{"formula": "C", "case": "2D slab", "xc": "PBE", "work function [eV]": 4.25}
{"formula": "tantalum zirconium titanium sulfide (TaZrTiS₆)", "case": "2D slab", "xc": "PBE", "work function [eV]": 5.42}
{"formula": "GeBiSbS4", "case": "sheet", "xc": "LDA", "remark": "doubtful", "work function [eV]": 6.26}
{"formula": "WReS₃Te", "case": "2D slab", "xc": "r²SCAN+SOC", "remark": "doubtful", "work function [eV]": 4.39}
{"formula": "HfTaSe4", "case": "sheet, -1.5% biaxial strain in its plane", "xc": "PBE", "work function [eV]": 4.80}
{"formula": "ZrTe2", "case": "sheet, +1% uniaxial strain along a shortest lattice vector, other dimensions held", "xc": "PBEsol", "work function [eV]": 4.96}
{"formula": "hafnium molybdenum telluride (HfMoTe₄)", "case": "2D slab, +1.6% biaxial strain in its plane", "xc": "HSE06", "remark": "doubtful: the k-mesh, or the interpolation on it, may be too coarse", "work function [eV]": 5.50}
{"formula": "tantalum selenide (TaSe₂)", "case": "2D slab", "xc": "PBE", "work function [eV]": 4.65}
{"formula": "YCI", "case": "2D slab", "xc": "PBEsol", "work function [eV]": 4.48}
{"formula": "NbW3S8", "case": "sheet, +2.4% uniaxial strain along a shortest lattice vector", "xc": "r2SCAN", "work function [eV]": 5.92}
{"formula": "WTiTe4", "case": "sheet", "xc": "PBE", "work function [eV]": 4.88}
{"formula": "MgGeSe₃", "case": "2D slab", "xc": "r2SCAN", "remark": "doubtful", "work function [eV]": 6.80}
{"formula": "NbS2", "case": "sheet", "xc": "r2SCAN", "work function [eV]": 6.21}
{"formula": "CoC₂N₂S₂", "case": "2D slab, +3% uniaxial strain in its plane, at right angles to a shortest lattice vector", "xc": "PBEsol", "work function [eV]": 4.93}
{"formula": "CoMoS2Se2", "case": "sheet, -1.5% uniaxial strain in its plane, at right angles to a shortest lattice vector", "xc": "PBE", "work function [eV]": 4.89}
{"formula": "Pt₃Se₄Te₂", "case": "2D slab", "xc": "rev-vdW-DF2", "remark": "doubtful", "work function [eV]": 5.01}